Simulation summary

Ga on As's site next to S on As's site in zinc-blende GaAs (F-43m) (charge 0, spin 1/2, about C1 symmetry) was studied in PBEsol on HSE06 geometries (remark: sensitive to the k-mesh), where its net unpaired spin on all arsenic atoms combined equals 0.46 electrons, its net unpaired spin on all gallium atoms combined equals 0.54 electrons and its net unpaired spin on all sulfur atoms combined equals 0.00 electrons.